Task: estimate the r²SCAN result for In3Sb2 [P-3m1].
Answer: a-axis length 4.916 Å, lattice parameter c 7.431 Å, ρ_calc 6.278 g/cm³, avg. NN distance rNN 3.054 Å and minimum interatomic distance 2.988 Å

Q: What does r²SCAN give for the Hf_Ti defect in IrSiTi [Pnma] (with 25% hafnium)?
A: The a-axis length is 6.322 Å, the cell parameter along the b axis is 3.878 Å, the lattice parameter c is 7.251 Å, the average bond length at the dopant site (11 nearest neighbors) is 2.851 Å and the per-atom volume change ΔV/V0 is 2.141 %.

Task: estimate the r²SCAN result for Ba2CuP2Pd [P-6m2].
Answer: a-axis length 4.200 Å and lattice parameter c 9.379 Å

Task: estimate the r²SCAN result for ZrCuAl [P-62m].
Answer: a-axis length 6.574 Å, lattice parameter c 3.967 Å, ρ_calc 6.098 g/cm³, avg. NN distance rNN 2.602 Å and minimum interatomic distance 2.528 Å